DFT-r2SCAN run on Li2GeO3 [Cmc21] finished: calculated density = 3.50 g/cm^3, energy relative to competing phases = 14 meV per atom, cohesive energy Ec = 4.69 eV/atom; vs experiment: density = 3.5 g/cm³ (single crystal, 293 K, ultrasonic velocity)
DFT-r2SCAN run on Ta2MgN3 [Immm] finished: calculated density = 11.55 g/cm^3, energy relative to competing phases = 167 meV per atom, cohesive energy Ec = 6.57 eV/atom, total density of states (TDOS) at EF = 0.28 per eV per atom
DFT-r2SCAN run on Hf4GaN3 [P6_3/mmc] finished: calculated density = 12.71 g/cm^3, energy relative to competing phases = 31 meV per atom, cohesive energy Ec = 6.89 eV/atom, total density of states (TDOS) at EF = 0.22 per eV per atom
DFT-r2SCAN run on Cr3Si-type PtMo3 finished: calculated density = 12.95 g/cm^3, energy relative to competing phases = 67 meV per atom, cohesive energy Ec = 5.73 eV/atom, total density of states (TDOS) at EF = 0.94 per eV per atom
DFT-r2SCAN run on x-Ca2SiO4 finished: calculated density = 2.88 g/cm^3, energy relative to competing phases = 16 meV per atom, cohesive energy Ec = 6.20 eV/atom; vs experiment: Ca2SiO4 (β (larnite), P21/c): density = 3.326 g/cm³ (single crystal, single-crystal diffraction)
DFT-r2SCAN run on Al4Fe [Im-3m] finished: calculated density = 3.13 g/cm^3, energy relative to competing phases = 180 meV per atom, cohesive energy Ec = 3.81 eV/atom, total density of states (TDOS) at EF = 0.27 per eV per atom
DFT-r2SCAN run on BiRhCa [Pnma], NSP calculation finished: calculated density = 8.44 g/cm^3, cohesive energy Ec = 3.91 eV/atom, total density of states (TDOS) at EF = 0.518 per eV per atom
r²SCAN+rVV10 run on NbZrC2 [R-3m] finished: calculated density = 7.19 g/cm^3, energy relative to competing phases = -10 meV per atom, cohesive energy Ec = 7.92 eV/atom, total density of states (TDOS) at EF = 0.31 per eV per atom
DFT-r2SCAN run on Bi15Sc16RhO48 [R3] finished: calculated density = 7.24 g/cm^3, cohesive energy Ec = 5.52 eV/atom
r²SCAN+rVV10 run on PtCuPS2 [Cmc2_1] finished: calculated density = 7.15 g/cm^3, energy relative to competing phases = -54 meV per atom, cohesive energy Ec = 4.53 eV/atom
DFT-r2SCAN run on CuHfGe [Pnma] finished: calculated density = 11.10 g/cm^3, energy relative to competing phases = 16 meV per atom, cohesive energy Ec = 5.25 eV/atom, total density of states (TDOS) at EF = 0.40 per eV per atom
DFT-r2SCAN run on TiSc23Y8O48 [P2] finished: calculated density = 4.22 g/cm^3, energy relative to competing phases = 39 meV per atom, cohesive energy Ec = 7.14 eV/atom
DFT-r2SCAN run on Cu2Tl2GeTe4 [Ibam] finished: calculated density = 7.08 g/cm^3, energy relative to competing phases = 49 meV per atom, cohesive energy Ec = 2.94 eV/atom, total density of states (TDOS) at EF = 0.16 per eV per atom
DFT-r2SCAN run on CrK2O3 [C2/c] finished: calculated density = 3.22 g/cm^3, energy relative to competing phases = 11 meV per atom, cohesive energy Ec = 4.35 eV/atom
DFT-r2SCAN run on cubic Laves phase Rh2Ho finished: calculated density = 11.86 g/cm^3, energy relative to competing phases = -76 meV per atom, total density of states (TDOS) at EF = 0.48 per eV per atom
DFT-r2SCAN run on Zn9Pt2Sr [I4_1/amd] finished: calculated density = 9.07 g/cm^3, energy relative to competing phases = 1 meV per atom, cohesive energy Ec = 2.62 eV/atom, total density of states (TDOS) at EF = 0.51 per eV per atom
r²SCAN+rVV10 run on AuTh2 [I4/mcm] finished: calculated density = 13.31 g/cm^3, energy relative to competing phases = -13 meV per atom, cohesive energy Ec = 5.95 eV/atom, total density of states (TDOS) at EF = 1.13 per eV per atom
DFT-r2SCAN run on A15 GaNb3 [Pm-3n] finished: calculated density = 8.40 g/cm^3, energy relative to competing phases = 45 meV per atom, cohesive energy Ec = 5.77 eV/atom, total density of states (TDOS) at EF = 1.55 per eV per atom
r²SCAN+rVV10 run on TiHfCN [R3m] finished: calculated density = 9.61 g/cm^3, energy relative to competing phases = 53 meV per atom, cohesive energy Ec = 7.58 eV/atom, total density of states (TDOS) at EF = 0.30 per eV per atom
DFT-r2SCAN run on Ti3VO [Pm-3m], no spin finished: calculated density = 5.12 g/cm^3, cohesive energy Ec = 5.44 eV/atom, total density of states (TDOS) at EF = 0.537 per eV per atom
DFT-r2SCAN run on GaInAg2Te2Se2 [C2] finished: calculated density = 5.76 g/cm^3, energy relative to competing phases = 24 meV per atom, cohesive energy Ec = 3.01 eV/atom
r²SCAN+rVV10 run on BC18O2F15 [P-1] finished: calculated density = 2.13 g/cm^3, energy relative to competing phases = 392 meV per atom, cohesive energy Ec = 5.46 eV/atom
DFT-r2SCAN run on NbMo2Si6 [I4/mmm] finished: calculated density = 6.08 g/cm^3, energy relative to competing phases = 41 meV per atom, cohesive energy Ec = 5.52 eV/atom, total density of states (TDOS) at EF = 0.20 per eV per atom
r²SCAN0 run on ZnCa26O27 [Fm-3m] finished: calculated density = 3.51 g/cm^3
DFT-r2SCAN run on VTa2C2 [R-3m] finished: calculated density = 12.21 g/cm^3, energy relative to competing phases = 66 meV per atom, cohesive energy Ec = 7.79 eV/atom, total density of states (TDOS) at EF = 0.32 per eV per atom
r²SCAN+rVV10 run on Bi13O20 [P23] finished: calculated density = 9.40 g/cm^3, energy relative to competing phases = 25 meV per atom, cohesive energy Ec = 4.04 eV/atom
r²SCAN+D4 run on CuC3N3H4Br [P-1] finished: calculated density = 2.63 g/cm^3, energy relative to competing phases = 233 meV per atom
DFT-r2SCAN run on SnZr2Si3 [C222_1] finished: calculated density = 5.87 g/cm^3, energy relative to competing phases = 223 meV per atom, cohesive energy Ec = 5.21 eV/atom, total density of states (TDOS) at EF = 0.32 per eV per atom
r²SCAN+rVV10 run on Cu2ZnSnTeSe3 [Cm] finished: calculated density = 5.83 g/cm^3, energy relative to competing phases = 30 meV per atom, cohesive energy Ec = 3.40 eV/atom
DFT-r2SCAN run on LuBaLiS3 [C2/m] finished: calculated density = 4.89 g/cm^3, energy relative to competing phases = 23 meV per atom, cohesive energy Ec = 5.00 eV/atom
DFT-r2SCAN run on Ta2GaAl [P63/mmc], no spin finished: calculated density = 10.64 g/cm^3, cohesive energy Ec = 5.22 eV/atom, total density of states (TDOS) at EF = 0.464 per eV per atom
r²SCAN+D4 run on BiSb24As7S48 [Cm] finished: calculated density = 4.40 g/cm^3, energy relative to competing phases = 14 meV per atom